Calculated properties

Compound, Symmetry, Method, Remark, Magnetic moment [μB per atom]
Ti3Ni2Zn3, P4/mmm, r2SCAN meta-GGA, -, 0.0
BaCu2Ga intermetallic, No. 166, r2SCAN+rVV10, -, 0.0
SrPbSe2, P4/mmm, r2SCAN+rVV10, -, 0.0
Hg3SeS2, Cc, r2SCAN+rVV10, -, 0.0
titanium antimonide Ti5Sb3, No. 62, r2SCAN meta-GGA, the magnetic order is undecided, 0.0
ZnCd8Mg15Te8Se16, No. 1, HSEsol, -, 0.0
zinc beryllium oxide Zn2BeO3, No. 9, r2SCAN+rVV10, -, 0.0
Tl4KSe2I, No. 140, r2SCAN+rVV10, -, 0.0
uranium hafnium nitride UHf4N6, No. 63, r2SCAN meta-GGA, -, 0.0
Th4C2O, No. 12, r2SCAN meta-GGA, the magnetic order is undecided, 0.0
gallium aluminum nitride GaAl2N3, No. 36, HSE06 hybrid DFT, -, 0.0
TlAgCd2Se4, I-42m, r2SCAN meta-GGA, -, 0.0